Calculated properties

At the r2SCAN+rVV10 level, the band of the Si-O stretch of OH bonded to Si (mixed with the motion of the slab's own bonds; 4 modes per cell) at the reacting site before the step O-H* + SiMe2(NMe2)2 → O-SiMe(NMe2)2* + CH4 on amorphous SiO2 surface carrying 4.1 × 10¹⁴ OH/cm² (1.5 nm² surface cell) (remark: such values missed their lab check in r2SCAN+rVV10; one small patch, and a learned potential made the glass) shows a harmonic wavenumber of the band's lowest mode of 917 cm-1, a harmonic wavenumber of the band's highest mode of 998 cm-1, a harmonic wavenumber (as seen by a field normal to the surface) of 992 cm-1 and a harmonic wavenumber (as seen by a field parallel to the surface) of 952 cm-1.